DFT results

V3Ni4P4 (space group Pm) / r2SCAN / elastic modulus c46 2.1 GPa
RbCuHfSe2S (space group Cmcm) / r2SCAN / electron effective mass 0.62 mₑ